| Formula | Space group | System | Functional | Remark | Result |
|---|---|---|---|---|---|
| cubic Ta | Im-3m | Cu at a substitutional site | r²SCAN | - | relaxation volume (216-site supercell) -5.7 Å³; distance from the defect atom to the nearest Ta atom 2.84 Å; Bader charge of the Cu defect atom -0.78 e |
| diamond cubic Si | Fd-3m | interstitial Au, in the lowest form on its migration path | GGA-PBEsol | the same calculation in r2SCAN missed its lab check | relaxation volume (charge +1, Fermi level at the valence band top) 17.9 Å³; relaxation volume (charge +1, Fermi level at the conduction band bottom) 14.9 Å³ |
| wurtzite AlN | P6_3mc | defect pair of Mg substituting for Al and Si substituting for Al, in its lowest form at each charge | HSE | not checked against measurements | relaxation volume (charge +1, Fermi level at the valence band top) 1.8 Å³; relaxation volume (charge +1, Fermi level at the conduction band bottom) 8.7 Å³; slope of the formation energy with tensile biaxial strain in the (001) plane (charge +1, Fermi level at the valence band top) 0 meV/%; slope of the formation energy with tensile strain under uniaxial stress along [100] (charge +1, Fermi level at the valence band top, minimum over orientations) -9 meV/%; slope of the formation energy with tensile strain under uniaxial stress along [100] (charge +1, Fermi level at the valence band top, maximum over orientations) 5 meV/% |
| cubic In2O3 | - | Ga interstitial, in the lowest form on its migration path | r²SCAN | a rival form or path lies close; not checked against measurements | relaxation volume (charge +3, Fermi level at the valence band top) 22.1 Å³; relaxation volume (charge +3, Fermi level at the conduction band bottom) 38.3 Å³ |
| diamond-cubic Ge | Fd-3m | interstitial Cr, in the lowest form on its migration path | GGA-PBEsol | the same calculation in r2SCAN missed its lab check | relaxation volume (charge +1, Fermi level at the valence band top) 11.4 Å³; relaxation volume (charge +1, Fermi level at the conduction band bottom) 18.5 Å³ |
| B1 MgO | - | Fe substituting for Mg, in its lowest form at each charge | DD-r²SCAN | not checked against measurements | relaxation volume (charge 0) 2.1 Å³ |
| W | Im-3m | Sn on W's site next to a vacancy of W, in the lowest form on its migration path | GGA-PBEsol | this method missed its lab check | relaxation volume -2.2 Å³ |
| 4H-SiC | P6_3mc | defect pair of O substituting for C and P substituting for Si, in its lowest form at each charge | HSE | not checked against measurements | relaxation volume (charge +1, Fermi level at the valence band top) 0.5 Å³; relaxation volume (charge +1, Fermi level at the conduction band bottom) 0.9 Å³; slope of the formation energy with tensile biaxial strain in the (001) plane (charge +1, Fermi level at the valence band top) -114 meV/%; slope of the formation energy with tensile strain under uniaxial stress along [100] (charge +1, Fermi level at the valence band top, minimum over orientations) -101 meV/%; slope of the formation energy with tensile strain under uniaxial stress along [100] (charge +1, Fermi level at the valence band top, maximum over orientations) 67 meV/% |
| monoclinic HfO2 | - | B substituting for Hf, in its lowest form at each charge | r²SCAN | not checked against measurements | relaxation volume (charge 0) 2.3 Å³ |
| WC-type TaN | - | defect pair of F substituting for N and a N vacancy, in the lowest form on its migration path | GGA-PBEsol | a rival form or path lies close; a doubtful electronic state; not checked against measurements | relaxation volume 2.9 Å³ |
| InGaZnO4 | P2/m | interstitial Co, with its cations ordered, in the lowest form on its migration path | HSE | a rival form or path lies close; not checked against measurements | relaxation volume (charge +2, Fermi level at the valence band top) 21.0 Å³; relaxation volume (charge +2, Fermi level at the conduction band bottom) 28.4 Å³ |
| monoclinic ZrO2 | P21/c | S on O's site, in its lowest form at each charge | HSEsol | not checked against measurements | relaxation volume (charge 0) 0.8 Å³; slope of the formation energy with tensile biaxial strain in the (001) plane (charge 0) -263 meV/%; slope of the formation energy with tensile strain under uniaxial stress along [100] (charge 0) 10 meV/% |
| cubic diamond (C) | - | Pd interstitial, in the lowest form on its migration path | HSE | the same calculation in r2SCAN missed its lab check | relaxation volume (charge 0) 22.7 Å³ |
| Mo | Im-3m | Ni on Mo's site | RPBE | the same calculation in PBEsol missed its lab check | relaxation volume -3.8 Å³; slope of the formation energy with tensile biaxial strain in the (110) plane 66 meV/%; slope of the formation energy with tensile strain under uniaxial stress along [100] 30 meV/% |
| rock-salt TiC | Fm-3m | Rh substituting for Ti | RPBE | not checked against measurements | relaxation volume -0.4 Å³; slope of the formation energy with tensile biaxial strain in the (001) plane 10 meV/%; slope of the formation energy with tensile strain under uniaxial stress along [100] 4 meV/% |
| cubic Ag | Fm-3m | monovacancy | r²SCAN | - | relaxation volume (216-site supercell) -5.8 Å³; distance from the vacant site to the nearest Ag atom 2.86 Å |
| alpha-quartz SiO2 | P3221 | B on Si's site next to F on O's site, in its lowest form at each charge | HSE | not checked against measurements | relaxation volume (charge 0) -5.5 Å³; slope of the formation energy with tensile biaxial strain in the (001) plane (charge 0) 24 meV/%; slope of the formation energy with tensile strain under uniaxial stress along [100] (charge 0, minimum over orientations) -6 meV/%; slope of the formation energy with tensile strain under uniaxial stress along [100] (charge 0, maximum over orientations) 41 meV/% |
| L12 Al3Sc | Pm-3m | Re on Sc's site | GGA-PBEsol | not checked against measurements | relaxation volume -10.7 Å³; slope of the formation energy with tensile biaxial strain in the (001) plane 96 meV/%; slope of the formation energy with tensile strain under uniaxial stress along [100] 39 meV/% |
| hexagonal La2O3 | P-3m1 | defect pair of N substituting for O and an O vacancy, in the lowest form on its migration path | DD-r²SCAN | a rival form or path lies close; not checked against measurements | relaxation volume (charge -1, Fermi level at the valence band top) 10.2 Å³; relaxation volume (charge -1, Fermi level at the conduction band bottom) 9.7 Å³ |
| zinc-blende SiGe | - | defect pair of P substituting for Ge and a Si vacancy, an ordered alloy, in its lowest form at each charge | r²SCAN | not checked against measurements | relaxation volume (charge +1, Fermi level at the valence band top) -13.6 Å³; relaxation volume (charge +1, Fermi level at the conduction band bottom) -16.4 Å³; slope of the formation energy with tensile biaxial strain in the (001) plane (charge +1, Fermi level at the valence band top, minimum over orientations) 93 meV/%; slope of the formation energy with tensile biaxial strain in the (001) plane (charge +1, Fermi level at the valence band top, maximum over orientations) 93 meV/%; slope of the formation energy with tensile strain under uniaxial stress along [110] (charge +1, Fermi level at the valence band top, minimum over orientations) -20 meV/%; slope of the formation energy with tensile strain under uniaxial stress along [110] (charge +1, Fermi level at the valence band top, maximum over orientations) 110 meV/% |
| monoclinic CuAl | C2/m | Cu antisite on the Al site, site of multiplicity 4 and symmetry m, lowest such form found, cell with β = 125° | r²SCAN | - | relaxation volume (100-site supercell) -3.0 Å³; Bader charge of the antisite Cu atom -0.25 e |
| HfSi2 | Cmcm | Hf vacancy | r²SCAN | - | relaxation volume (216-site supercell) -7.3 Å³; distance from the vacant site to the nearest Si atom 2.52 Å |
| monoclinic Ga2O3 | - | defect pair of C substituting for O and Mg substituting for Ga, in its lowest form at each charge | HSE | the pair may not be bound; not checked against measurements | relaxation volume (charge -2, Fermi level at the valence band top) 13.5 Å³; relaxation volume (charge -2, Fermi level at the conduction band bottom) -1.3 Å³ |
| C54 TiSi2 | Fddd | defect pair of In substituting for Ti and a Ti vacancy, in the lowest form on its migration path | RPBE | a rival form or path lies close; not checked against measurements | relaxation volume 8.0 Å³ |
| wurtzite GaN | P6_3mc | native Ga interstitial, in its lowest form at each charge | HSE | not checked against measurements | relaxation volume (charge +3, Fermi level at the valence band top) 15.2 Å³; relaxation volume (charge +3, Fermi level at the conduction band bottom) 33.5 Å³; slope of the formation energy with tensile biaxial strain in the (001) plane (charge +3, Fermi level at the valence band top) -371 meV/%; slope of the formation energy with tensile strain under uniaxial stress along [100] (charge +3, Fermi level at the valence band top) -126 meV/% |
| cubic InSb | F-43m | B_In at the ISF on the (111) plane, charge 0 | r²SCAN (VASP) | - | relaxation volume (far from the fault) -44.6 Å³ |
| cubic ScAl | Pm-3m | Cl interstitial, most stable site, Cl next to 2 Al and 4 Sc | r²SCAN | rough, from a coarse k-mesh | relaxation volume 23.8 Å³ |
| α-Al2O3 | - | defect pair of N substituting for O and the Cu interstitial, in its lowest form at each charge | DD-r²SCAN | not checked against measurements | relaxation volume (charge +1, Fermi level at the valence band top) 11.7 Å³; relaxation volume (charge +1, Fermi level at the conduction band bottom) 19.8 Å³ |
| tetragonal CuAl2 | I4/mcm | I diffusing interstitially, on the way I takes a site of Al and pushes that atom out, at the highest saddle for diffusion along [001], I next to 7 Al and 4 Cu, host Al displaced off the lattice sites | r²SCAN | rough, from a coarse k-mesh | relaxation volume 48.8 Å³ |
| Si2N2O | Cmc21 | Al on Si's site, in its lowest form at each charge | DD-r²SCAN | not checked against measurements | relaxation volume (charge 0) 6.4 Å³ |
| hcp Co | P63/mmc | Ru on Co's site next to a vacancy of Co, in the lowest form on its migration path | RPBE | a rival form or path lies close; this method missed its lab check | relaxation volume 0.8 Å³ |
| orthorhombic NiSi | Pnma | Ag substituting for Si | r²SCAN | - | relaxation volume (192-site supercell) 5.7 Å³; distance from the defect atom to the nearest Ni atom 2.49 Å; displacement of the Ag defect atom from the center of its site 0.13 Å; Bader charge of the Ag defect atom -0.08 e |